{"compound": "C10H14MgN4O8", "space_group": "No. 2", "method": "HSE06", "calculated band gap [eV]": 4.77}
{"compound": "CaCdMnF6", "space_group": "P42nm", "method": "HSE06", "calculated band gap [eV]": 4.05}
{"compound": "V6CrCo", "space_group": "Pm-3", "method": "r²SCAN", "calculated band gap [eV]": 0.00}
{"compound": "RbNTeO3F4", "space_group": "P-1", "method": "r²SCAN", "calculated band gap [eV]": 4.07}
{"compound": "V3MoS8", "space_group": "Cm", "method": "HSE06", "calculated band gap [eV]": 0.00}
{"compound": "Li2AmSiO4", "space_group": "No. 121", "method": "HSE06", "calculated band gap [eV]": 2.14}
{"compound": "Fr2LiPd3F12", "space_group": "No. 166", "method": "HSE06", "calculated band gap [eV]": 2.09}
{"compound": "C15H20N2O3", "space_group": "No. 9", "method": "HSE06", "calculated band gap [eV]": 4.54}
{"compound": "Hf2Fe3Ru", "space_group": "P63/mmc", "method": "HSE06", "calculated band gap [eV]": 0.00}
{"compound": "TiF", "space_group": "No. 156", "method": "r2SCAN+U+rVV10", "calculated band gap [eV]": 0.00}
{"compound": "Lu3O4Br", "space_group": "No. 63", "method": "HSE06", "calculated band gap [eV]": 5.72}
{"compound": "La6Pt2AsSe3", "space_group": "No. 12", "method": "r2SCAN+rVV10", "calculated band gap [eV]": 0.00}
{"compound": "YAu2Si2", "space_group": "P4/nmm", "method": "r²SCAN", "calculated band gap [eV]": 0.00}
{"compound": "Na2InPuBr6", "space_group": "No. 146", "method": "r2SCAN+rVV10", "calculated band gap [eV]": 1.09}
{"compound": "Ag2ZnF8", "space_group": "P21/c", "method": "HSE06", "calculated band gap [eV]": 2.93}
{"compound": "Sr3Ge2B6O16", "space_group": "P-1", "method": "HSE06", "calculated band gap [eV]": 6.61}